First-principles data

compound, space group, case, method, remark, result
SrCaSi4, I-4m2, "(100) surface, 10.8 Å film", optB86b-vdW, doubtful: it includes the strain energy of another functional's geometry, γ_surf 1.0 J/m²
tetragonal Al₄NiPtRu₂, "P4/mmm, No. 123", "(110) facet, 10.6 Å film", r2SCAN, -, vacuum work function 4.9 eV
orthorhombic BaCo₂Ga₅, "Immm, No. 71", "(100) facet, 10.1 Å film", MACE-MPA-0 (machine-learned potential), -, γ_surf 0.9 J/m²
monoclinic Ge₂PdSr₂, "C2/m, No. 12", "neutral missing germanium atom (3-fold site), 30-atom cell, from the pure elements", PET-OMat-S (machine-learned potential), -, ΔE_f 1.5 eV
tetragonal BiF₂Sr₂, "I4/mmm, No. 139", "(101) facet, 7.8 Å film", HSE06, -, calculated bandgap energy 0.0 eV
triclinic Al₃Co, "P1̄, No. 2", -, SCAN+rVV10, -, density of states within about 0.4 eV of the Fermi energy 0.270 states/eV per atom
cubic ordered Ba₀.₂₅Ca₀.₇₅O, "Pm3̄m, No. 221", -, RPA@r2SCAN, -, ΔH_f -2.9 eV per atom
hexagonal Sb₂SiZr₆, "P6̄2m, No. 189", -, PBEsol, -, density of states within about 0.2 eV of the Fermi energy 0.442 states/eV per atom; G_VRH 65.21 GPa; VRH Young's modulus 166.9 GPa; elastic tensor component C11 215.5 GPa; elastic tensor component C12 97.40 GPa; elastic tensor component C13 80.56 GPa
RbAg3Te2, C2/m, "(110) surface, 4.3 Å film", HSE06, -, calculated bandgap energy 2.7 eV
Si4CGe3, P-4m2, "Sn substituting for Ge (site 1 of 2), 1 in 12", r2SCAN, -, "unit-cell parameter a 3.720 angstrom; unit-cell edge length c 10.65 angstrom; ⟨d_NN⟩ (dopant site, 4-fold coordination) 2.480 angstrom; relative variation of the volume per atom 1.739 %"
cubic AgCu₃Hf₄Mg₄Zn₄, "P4̄3m, No. 215", -, r2SCAN, -, formation energy referenced to the F4̄3m phases of MgHfCuZn and MgHfAgZn 1.043 meV atom⁻¹
MgLa2Pd3As4, P-4m2, "neutral La vacancy, 40-atom cell, from the pure elements", PBEsol, -, ΔE_f 3.8 eV